compound, system, method, remark, net Sc growth per cycle (100 °C) [atoms/nm²], net Sc growth per cycle (200 °C) [atoms/nm²], net Sc growth per cycle (300 °C) [atoms/nm²], net Sc growth per cycle (400 °C) [atoms/nm²]
"thermal ALD of ScSi on Sc/Si-terminated ScSi(010) (axes c < a < b) from ScI3, then SiH3Cl", "doses: 10 Pa for 2 s then 100 Pa for 10 s, with 5 s purges", a mean-field microkinetic model on optB88-vdW//rev-vdW-DF2 (worse than guessing on published processes), "this model missed its lab check; the model has no silicide that is richer in Si; some by-products' volatility is assumed; no growth of ScSi; that may be false, as this functional puts deposition too far uphill", 0.00, 0.00, 0.00, 0.00